## CuAgBiO3 in Pc
r2SCAN results
atomic volume: 14.1 Å³ per atom

## Rb$_{2}$KCs$_{3}$O$_{6}$ in Imm2, #44, +1.2% equibiaxial strain in (001)
SevenNet-l3i5 (machine-learned potential) results
atomic volume: 25.8 Å³ per atom